- SiO2-covered 4H-SiC(11-20), C atom (bonded to 4 Si at 1.85 to 1.94 Å; 2.9 Å from the defect's centre; 0.7 Å into the 4H-SiC from the interface) at an O vacancy (charge 0; 2.2 Å into the amorphous SiO2 from the interface) in a stack: r2SCAN ΔSCF on HSE06 geometries (remark: atoms' shifts narrowly missed their lab check; one small model of the interface) shift in the carbon 1s core-electron binding energy from its mean inside the pristine 4H-SiC 0.14 eV